Computed values

According to PBEsol, InAl2B2As5 (R3m, #160) has a lowest Γ-point phonon frequency excluding acoustic modes (imaginary reported as negative) of 34.96 cm-1.
According to PET-OMat-S (machine-learned potential), V2Ru (P-3m1, #164) has a lowest Γ-point phonon frequency excluding acoustic modes (imaginary reported as negative) of 209.7 cm-1.
According to PBEsol, RhPdGa (I4mm) has a lowest Γ-point phonon frequency excluding acoustic modes (imaginary reported as negative) of 126.4 cm-1.
According to SevenNet-0 (machine-learned potential), Zr3In2Al (P4/mmm, #123) has a lowest Γ-point phonon frequency excluding acoustic modes (imaginary reported as negative) of 62.10 cm-1.
According to PET-OMat-S (machine-learned potential), Ti6In2N (Fm-3m, #225) has a lowest Γ-point phonon frequency excluding acoustic modes (imaginary reported as negative) of 88.27 cm-1.
According to MACE-MPA-0 (machine-learned potential), Ca2Mg3La (P4/mmm, #123) has a lowest Γ-point phonon frequency excluding acoustic modes (imaginary reported as negative) of 70.67 cm-1.
At the PBEsol level, VPd2Cu (P4/mmm, #123) shows a lowest Γ-point phonon frequency excluding acoustic modes (imaginary reported as negative) of 109.8 cm-1.
At the PBEsol level, V8Co (I4/mmm, #139) shows a lowest Γ-point phonon frequency excluding acoustic modes (imaginary reported as negative) of 155.9 cm-1.
At the SevenNet-0 (machine-learned potential) level, Ag2Al7 (P-31m, #162) shows a lowest Γ-point phonon frequency excluding acoustic modes (imaginary reported as negative) of 42.78 cm-1.
At the PBEsol level, BaSr2RhO5 (Immm, #71) (remark: doubtful) shows a lowest Γ-point phonon frequency excluding acoustic modes (imaginary reported as negative) of 50.86 cm-1.
At the PBEsol level, CoAu8 (I4/mmm) (remark: not the ground state) shows a lowest Γ-point phonon frequency excluding acoustic modes (imaginary reported as negative) of 57.48 cm-1.
At the SevenNet-l3i5 (machine-learned potential) level, La2CuZnSi2 (P-6m2, #187) shows a lowest Γ-point phonon frequency excluding acoustic modes (imaginary reported as negative) of 68.40 cm-1.
At the SevenNet-0 (machine-learned potential) level, Y3RhPd2InSn2 (Amm2, #38) (remark: doubtful: it relaxed to a cell whose proportions differ from the given one's by over 8%) shows a lowest Γ-point phonon frequency excluding acoustic modes (imaginary reported as negative) of 53.29 cm-1.
According to PET-OMat-S (machine-learned potential), Nb2Co3Ag (Ama2) has a lowest Γ-point phonon frequency excluding acoustic modes (imaginary reported as negative) of 73.51 cm-1.
At the MEAM (force field) level, Pt7Cu4 (P-1) shows a lowest Γ-point phonon frequency excluding acoustic modes (imaginary reported as negative) of 63.19 cm-1.
According to rVV10, MnAsS4 (C2/m) has a lowest Γ-point phonon frequency excluding acoustic modes (imaginary reported as negative) of 115.4 cm-1.